Task: estimate the r2SCAN+rVV10 result for LiMgMnIn₁₂Al₂As₁₆ in Fmm2.
Answer: modulus of elasticity in shear 27 GPa and tensile modulus 70 GPa

Q: What does DFT (r2SCAN) give for Hf₄AsN₄Te in P6₃/mmc?
A: The modulus of elasticity in shear is 70 GPa and the tensile modulus is 182 GPa.

Task: estimate the DFT (r2SCAN) result for HgTiO3 in C2/m.
Answer: modulus of elasticity in shear 39 GPa and tensile modulus 107 GPa

Q: What does r2SCAN+D4 give for Li2WO2(OH)4 in C2/m?
A: The modulus of elasticity in shear is 30 GPa and the tensile modulus is 75 GPa.

Q: What does DFT (r2SCAN) give for Na₂Sc₂SnS₆ in C2/m?
A: The modulus of elasticity in shear is 28 GPa and the tensile modulus is 69 GPa.

Q: What does DFT (r2SCAN) give for Ti₄IrPt₃Ge₄ in P4̄3m?
A: The modulus of elasticity in shear is 54 GPa and the tensile modulus is 147 GPa.

In experiments on NiSi (Pnma), the Young's modulus is 132 GPa (average for polycrystalline thin film).
Q: What does DFT (r2SCAN) give for MnP-type NiSi in Pnma?
A: The modulus of elasticity in shear is 93 GPa and the tensile modulus is 239 GPa.

Q: What does DFT (r2SCAN) give for ZnBe₂N₂ in P3̄m1?
A: The modulus of elasticity in shear is 90 GPa and the tensile modulus is 236 GPa.

Q: What does DFT (r2SCAN) give for ordered NiGe₀.₅Si₀.₅ in P2₁/c?
A: The modulus of elasticity in shear is 76 GPa and the tensile modulus is 198 GPa.

Q: What does DFT (r2SCAN) give for SrO₂ in I4/mmm?
A: The modulus of elasticity in shear is 49 GPa and the tensile modulus is 123 GPa.

Q: What does DFT (r2SCAN) give for HfSn₃O₈ in Pmmm?
A: The modulus of elasticity in shear is 101 GPa and the tensile modulus is 260 GPa.

Task: estimate the r2SCAN+U result for PdGe₇V₈O₃₂ in Fmm2.
Answer: modulus of elasticity in shear 137 GPa and tensile modulus 348 GPa

Task: estimate the DFT (r2SCAN) result for TaW₃B₄ in Pmm2.
Answer: modulus of elasticity in shear 211 GPa and tensile modulus 525 GPa

Task: estimate the DFT (r2SCAN) result for Pd₄Cu₃Al₉ in P3̄m1.
Answer: modulus of elasticity in shear 51 GPa and tensile modulus 136 GPa

Q: What does r2SCAN+rVV10 give for ordered LiMg₄In₀.₅Ga₀.₅O₆ in C2/m?
A: The modulus of elasticity in shear is 124 GPa and the tensile modulus is 298 GPa.

Q: What does DFT (PBEsol) give for CsTi₄Ta₆In₄ in P4/mmm?
A: The modulus of elasticity in shear is 17 GPa and the tensile modulus is 46 GPa.